r²SCAN gives Zn2RhF8 (space group C2/m) a net spin moment of 0.09 μ_B/atom.

r2SCAN+rVV10 gives K$_{2}$HgGeBr$_{6}$ (space group R3) a mean Bader charge on potassium atoms of 0.87 e, a mean Bader charge on mercury atoms of 0.75 e, a mean Bader charge on germanium atoms of 1.02 e and a mean Bader charge on bromine atoms of -0.59 e.